Computed values

Q: What does PBEsol on r2SCAN geometries give for Os impurity in aluminium (space group Fm-3m, #225) (remark: the same calculation in r2SCAN missed its lab check on differences between solutes)?
A: The equilibrium Ea for diffusion via vacancies, from the ground-state site is 2.85 eV.

Task: estimate the optB86b-vdW on r2SCAN geometries result for Re impurity in zirconium (space group P6_3/mmc, #194) (remark: the same calculation in r2SCAN missed its lab check on differences between solutes).
Answer: equilibrium Ea for diffusion via vacancies, from the ground-state site 2.90 eV

Task: estimate the RPBE on r2SCAN geometries result for Pd impurity in wolfram (space group Pm-3n, #223) (remark: the same calculation in r2SCAN missed its lab check on differences between solutes).
Answer: equilibrium Ea for diffusion via vacancies, from the ground-state site 6.23 eV